Simulation summary

## hexagonal AuCaSb(10-12) surface (P6_3/mmc, no. 194)
r²SCAN+rVV10 results
work function: 3.65 eV

## cubic Zn2Ti3O(2 1 1) surface (P4_132, no. 213)
r2SCAN meta-GGA results
work function: 3.66 eV

## monoclinic Mo2W2V7(4 0 -1) surface (C2/m, no. 12)
r2SCAN meta-GGA results
work function: 3.97 eV

## monoclinic Zr2S3(1 0 -1) surface (C2/m, no. 12)
r2SCAN meta-GGA results
work function: 4.01 eV

## tetragonal GaTcFe2(2 1 3) surface (I4/mmm, no. 139)
r2SCAN meta-GGA results
work function: 4.50 eV

## monoclinic Ga2Cu13(0 1 0) surface (C2/m, no. 12)
r2SCAN meta-GGA results
work function: 4.52 eV

## cubic AlTaCo2(1 1 0) surface (Fm-3m, no. 225)
r2SCAN meta-GGA results
work function: 4.63 eV

## orthorhombic Al3FeSi2(1 0 0) surface (Pbcn, no. 60), spin polarization neglected
DFT (PBEsol) results
work function: 4.60 eV

## tetragonal PtFe4(1 0 2) surface (I4/mmm, no. 139)
r2SCAN meta-GGA results
work function: 4.17 eV

## monoclinic Mo4FeSr5O15(0 0 1) surface (C2/m, no. 12)
r2SCAN meta-GGA results
work function: 3.34 eV

## tetragonal PtRhMn6(1 1 3) surface (P4/mmm, no. 123)
r2SCAN meta-GGA results
work function: 4.38 eV

## orthorhombic Co4Hf3Ge2Si2(0 1 5) surface (Immm, no. 71)
r2SCAN meta-GGA results
work function: 4.18 eV